[HSE06 hybrid DFT] Ag5PdSn2 (space group R3m): formation energy = -0.13 eV atom⁻¹
[SevenNet-l3i5 (machine-learned potential)] Nb3Co2PtSi3 (space group P3m1) (remark: without LO-TO splitting): top zone-centre optical mode = 345 cm^-1
[GFN1-xTB (tight binding)] BP (space group P63/mmc), +1.5% biaxial strain in the (0001) plane: E_strained − E_unstrained = 12.10 meV/atom, average in-plane stress (tensile positive) = 7.290 GPa
[r²SCAN+D3(BJ)] ordered ZrS0.5Se1.25Te0.25 (space group P3m1), +0.75% biaxial strain in the (0001) plane: density of states within about 0.4 eV of the Fermi energy = 0.209 states/eV per atom, E_strained − E_unstrained = 1.156 meV/atom, average in-plane stress (tensile positive) = 1.014 GPa
[MACE-MPA-0 (machine-learned potential)] W2Si3C5 (space group Imm2): lowest q = 0 optical phonon frequency ν_opt (minus sign if imaginary) = 79.71 cm^-1
[TASK] V2MoSe4Te2 (space group P-6m2): magnetic moment per atom = 0.23 μB/atom
[DFT (PBEsol)] Mn8Sn (space group I4/mmm): volume per atom = 11.4 A^3/atom
[SevenNet-0 (machine-learned potential)] CdSnSe (space group R3m) (remark: doubtful: it relaxed to a cell whose proportions differ from the given one's by over 8%): shear modulus (VRH average) = 5.65 GPa, Hill-averaged Young's modulus = 15.71 GPa, elastic stiffness coefficient c11 = 35.60 GPa, elastic stiffness coefficient c12 = 19.26 GPa, elastic stiffness coefficient c13 = 9.75 GPa, elastic stiffness coefficient c33 = 69.50 GPa